Calculations on a-Ge23As18Sb18Se41 with r²SCAN+rVV10 (remark: a learned potential made the glass; this method failed its lab check; its conductivities tend to be low) yield a Allen-Feldman thermal conductivity at 300 K of 0.155 W/(m K) and a thermal diffusivity at 300 K of 0.112 mm²/s. Calculations on amorphous 60.1SiO2·18.2Y2O3·16.8Al2O3·4.9B2O3 with r²SCAN+rVV10 (remark: a learned potential made the glass; this method failed its lab check; its conductivities tend to be low) yield a Allen-Feldman thermal conductivity at 300 K of 0.811 W/(m K) and a thermal diffusivity at 300 K of 0.391 mm²/s. With r²SCAN+rVV10, we obtain for a-In18Ge30Te52 (remark: a learned potential made the glass; this method failed its lab check; its conductivities tend to be low) a Allen-Feldman thermal conductivity at 300 K of 0.158 W/(m K) and a thermal diffusivity at 300 K of 0.125 mm²/s. With r²SCAN+rVV10, we obtain for a-Si0.61Y0.39O1.161N0.429 (remark: a learned potential made the glass; this method failed its lab check; its conductivities tend to be low) a Allen-Feldman thermal conductivity at 300 K of 0.778 W/(m K) and a thermal diffusivity at 300 K of 0.374 mm²/s. Calculations on amorphous 51In2O3·32Ga2O3·17Al2O3 with r²SCAN+rVV10 (remark: a learned potential made the glass; this method failed its lab check; its conductivities tend to be low) yield a Allen-Feldman thermal conductivity at 300 K of 0.776 W/(m K) and a thermal diffusivity at 300 K of 0.311 mm²/s. With r²SCAN+rVV10, we obtain for amorphous Al90Sc10 oxynitride with 27% N (remark: a learned potential made the glass; this method failed its lab check; its conductivities tend to be low) a Allen-Feldman thermal conductivity at 300 K of 1.49 W/(m K) and a thermal diffusivity at 300 K of 0.609 mm²/s. With r²SCAN+rVV10, we obtain for amorphous Si81La19 oxynitride with 16% N (remark: a learned potential made the glass; this method failed its lab check; its conductivities tend to be low) a Allen-Feldman thermal conductivity at 300 K of 0.762 W/(m K) and a thermal diffusivity at 300 K of 0.415 mm²/s. Calculations on amorphous 21.2Ta2O5·78.8TeO2 with r²SCAN+rVV10 (remark: a learned potential made the glass; this method failed its lab check; its conductivities tend to be low) yield a Allen-Feldman thermal conductivity at 300 K of 0.563 W/(m K) and a thermal diffusivity at 300 K of 0.272 mm²/s. With r²SCAN+rVV10, we obtain for a-Si48Te23Se29 (remark: a learned potential made the glass; this method failed its lab check; its conductivities tend to be low) a Allen-Feldman thermal conductivity at 300 K of 0.161 W/(m K) and a thermal diffusivity at 300 K of 0.132 mm²/s. Calculations on a-As7Se24S69 with r²SCAN+rVV10 (remark: a learned potential made the glass; this method failed its lab check; its conductivities tend to be low) yield a Allen-Feldman thermal conductivity at 300 K of 0.139 W/(m K) and a thermal diffusivity at 300 K of 0.106 mm²/s. With r²SCAN+rVV10, we obtain for amorphous Ti50Zr36Si14 oxide (remark: a learned potential made the glass; this method failed its lab check; its conductivities tend to be low) a Allen-Feldman thermal conductivity at 300 K of 1.04 W/(m K) and a thermal diffusivity at 300 K of 0.419 mm²/s. Calculations on a-SiO1.607N0.262 with r²SCAN+rVV10 (remark: a learned potential made the glass; the cells have voids; this method failed its lab check; its conductivities tend to be low) yield a Allen-Feldman thermal conductivity at 300 K of 0.982 W/(m K) and a thermal diffusivity at 300 K of 0.573 mm²/s. Calculations on amorphous 36.1La2O3·63.9TeO2 with r²SCAN+rVV10 (remark: a learned potential made the glass; this method failed its lab check; its conductivities tend to be low) yield a Allen-Feldman thermal conductivity at 300 K of 0.532 W/(m K) and a thermal diffusivity at 300 K of 0.266 mm²/s. Calculations on amorphous 10.6BaO-42.3Bi2O3-47.1SiO2 (mol%) with r²SCAN+rVV10 (remark: a learned potential made the glass; this method failed its lab check; its conductivities tend to be low) yield a Allen-Feldman thermal conductivity at 300 K of 0.447 W/(m K) and a thermal diffusivity at 300 K of 0.234 mm²/s. Calculations on amorphous Sb33As17Se50 with r²SCAN+rVV10 (remark: a learned potential made the glass; this method failed its lab check; its conductivities tend to be low) yield a Allen-Feldman thermal conductivity at 300 K of 0.169 W/(m K) and a thermal diffusivity at 300 K of 0.125 mm²/s. With r²SCAN+rVV10, we obtain for amorphous 92Ta2O5·8Nb2O5 (remark: a learned potential made the glass; this method failed its lab check; its conductivities tend to be low) a Allen-Feldman thermal conductivity at 300 K of 0.651 W/(m K) and a thermal diffusivity at 300 K of 0.306 mm²/s.